compound; space group; case; functional; remark; result
Cs₂AuH₅; I4mm, No. 107; -; DFT (r2SCAN); -; hole effective mass (harmonic mean over directions) 1.468 m_0
CdMg₃O₄; R-3m, No. 166; -; DFT-PBEsol; -; static εr 13.3
CaMg₂H₆; P4/mmm, No. 123; under biaxial strain of +2.4% in the (110) plane; DFT (r2SCAN); -; out-of-plane strain ε⊥ for the (110) orientation -1.186 %
La₃PS₂; Immm, No. 71; -; SevenNet-l3i5 (machine-learned potential); -; bulk modulus K 72 GPa
YZrAl6; P-6m2; -; DFT-PBEsol; without LO-TO splitting; ω_max(Γ) 337 cm-1
Sc₆Ga₂O; Fm-3m, No. 225; -; SCAN+rVV10; -; average volume per atom 18.4 Å³ per atom
RbLiGeF₆; P312, No. 149; constrained to the CsLiGeF₆ lattice; DFT-PBEsol; -; "lowest Γ-point phonon frequency excluding acoustic modes (imaginary reported as negative) 50.08 cm-1; average high-frequency dielectric constant 1.874; directionally averaged long-wavelength refractive index 1.369; birefringence Δn (ne − no) -0.005"
SnGe3; R3m; -; DFT-PBEsol; -; average volume per atom 25.8 Å³ per atom